WMoTe4, sheet
functional: GGA-PBE
E_vac − E_CBM: 3.72 eV

SnSSe, sheet
functional: r²SCAN
E_vac − E_CBM: 5.29 eV

InGaSe2, sheet, uniaxially strained by +2% along a shortest lattice vector
functional: LDA
remark: doubtful
E_vac − E_CBM: 4.62 eV

Mo2Se3Te, sheet
functional: PBE0@PBE
remark: doubtful
E_vac − E_CBM: 3.43 eV